SCAN gives a neutral Ge vacancy (site 2 of 2) in hexagonal iron germanide (36-atom cell) a near-Fermi-level density of states (DOS, window half-width ≈ 0.4 eV) of 0.587 states/eV per atom, a spin polarization P close to the Fermi level of -5.91 %, a cell spin magnetic moment of 37.68 Bohr magnetons and a maximum spin magnetic moment on a single atom of 2.240 Bohr magnetons.
DFT (PBEsol) gives tetragonal scandium tantalate [I-4m2] (remark: without LO-TO splitting) a highest-frequency Γ mode without LO–TO splitting of 676 cm⁻¹.
DFT (PBEsol) predicts that O replacing F in alpha-cesium bifluoride [I4/mcm] (1 in 16) has a computed maximum gap around the Fermi energy of 5.016 eV and a computed E_LUMO − E_HOMO of 0.472 eV.
DFT (r2SCAN) predicts that tetragonal Ru2TaTi (110) [P4/mmm] (4.3 Å film) has an electron work function of 4.39 eV.
DFT (PBEsol) gives F replacing H (next to 2 Ga, 2 H and 1 Zr) in monoclinic GaZrH3 [C2/c] (1 in 18) a length of lattice vector a of 3.498 Å, a c of 5.607 Å, an average distance from the dopant site to its 5 nearest neighbors of 2.187 Å and a change in average atomic volume of 3.153 %.
DFT (PBE) gives trigonal titanium aluminide (10-10) [P-3m1] (10.2 Å film) an electron work function of 4.03 eV.
PBE0@PBE predicts that SnGeO4 [I41md] has a computed VBM–CBM gap of 3.57 eV.
DFT (PBE) gives orthorhombic ordered W0.5Mo0.5 [Cmmm] a mean atomic volume of 15.9 Å³/atom.
PBE+D3(BJ) gives a two-dimensional crystal of 3R-gallium selenide (2 layers) an energy of cleavage of 0.31 J m-2.
r2SCAN+D3(BJ) gives monoclinic Pt2SnS6 [C2/m] (remark: doubtful) an effective mass of electrons of 0.64 m_0.
DFT (PBE) gives Cd5HgSe3Te3 [Cm] (remark: doubtful: it includes the strain energy of another functional's geometry) an enthalpy of formation of -0.45 eV/atom.
DFT (PBEsol) predicts that CaF2-type platinum dialuminide (110) (12.6 Å film) has an electron work function of 4.57 eV.
DFT (PBEsol) gives Bi replacing Si (site 1 of 4) in monoclinic Pd2TiZrSi4 [Pm] (1 in 16) a near-Fermi-level density of states (DOS, window half-width ≈ 0.4 eV) of 0.393 states/eV per atom.
DFT-LDA predicts that tetragonal NbTiN2 (001) [I4_1/amd] (4.3 Å film) (remark: doubtful: it includes the strain energy of another functional's geometry) has a specific surface energy of 1.82 J m-2.
DFT (PBE) predicts that a neutral Zr vacancy in C15 ZrMo2 [Fd-3m] (24-atom cell, Mo-rich) has a formation enthalpy of 5.00 eV.
DFT (PBEsol) gives a neutral Si vacancy (site 1 of 2) in trigonal VSiC2 [P3m1] (32-atom cell, from the pure elements) (remark: doubtful: it includes the strain energy of another functional's geometry) a formation enthalpy of 6.25 eV.